Within r²SCAN+rVV10, monoclinic NaMo3Te9 in Cm, no. 8 is found to have a current spin polarization (I_maj − I_min)/(I_maj + I_min) of 0.0 %, a square root of the Fermi-surface average of v_F² of 3.69 10⁵ m/s, an ωp,min over all directions of 0.91 eV, a ρλ product of 61.8 10⁻¹⁶ Ω m², a minimum ρλ over the transport axes of 35.5 10⁻¹⁶ Ω m² and a resistivity times electron mean free path along the axis where the product is largest of 143.4 10⁻¹⁶ Ω m². Within DFT-r2SCAN, orthorhombic NiGe2 in Cmce, no. 64 is found to have a cell volume per atom of 15 Å3/atom. Within DFT-r2SCAN, RhSn in P6/mmm is found to have an E_f of -0.5 eV per atom. Within DFT-r2SCAN, the (110) face of tetragonal Pd2OCl2 in I41/amd, no. 141 is found to have a valence band maximum below the vacuum level of 6.7 eV. Within r²SCAN, from the optical spectrum, trigonal InZrS2 in P-3m1, no. 164 is found to have an ωp,intra of 3.98 eV. Within r²SCAN+rVV10, ZrTa2Mo in Fm-3m is found to have a total magnetic moment per atom of 0.0 Bohr magnetons per atom. triclinic KAsSe2 in P-1, no. 2 was studied in DD-r²SCANH with spin-orbit coupling, where its lowest direct band-to-band transition energy minus band gap in DD-r2SCANH equals 0.21 eV. orthorhombic Na2TlBO3 in Pmmn, no. 59 was studied in r²SCAN, averaged at 300 K, where its mean hole effective mass mh* equals 0.91 m_e. Within DFT-r2SCAN, NdOs2BeB in F222 is found to have an E_f of -0.2 eV per atom. Within DFT-r2SCAN, PtSi2 in Fm-3m is found to have an E_f of -0.4 eV per atom. Chevrel-phase NaMo6Se8 (wavelength: 555, thickness: 200) was studied in DFT-PBEsol, where its b* equals -2, its C* equals 7, its total solar absorptance of a smooth, flat surface equals 60 %, its visible light transmittance of a film 200 nm thick equals 0.0 %, its energy width of the hyperbolic regime equals 0.00 eV and its polarization-dependent reflectance difference (555 nm) equals 3 points. rhombohedral Te2ICl in R3m, no. 160 was studied in vdW-DF-cx, where its calculated VBM–CBM gap equals 0.7 eV. Within r²SCAN, from the optical spectrum, tetragonal MgAl3Ge in P4/nmm, no. 129 is found to have an ωp,intra of 6.91 eV. Within r²SCAN+rVV10, tetragonal RaCaGe in P4/nmm, no. 129 is found to have a cell volume per atom of 35 Å3/atom. rhombohedral AuSiP in R3m, no. 160 was studied in DFT-r2SCAN, where its r2SCAN high-frequency relative permittivity equals 12.51. Within an optimally tuned hybrid with spin-orbit coupling, trigonal TeSe in P3221, no. 154 is found to have a calculated VBM–CBM gap of 0.9 eV. When Se0.5Te0.5 (alloy, P3121) is measured, the optical gap is 0.75 eV (approximate, nominal composition, optical absorption).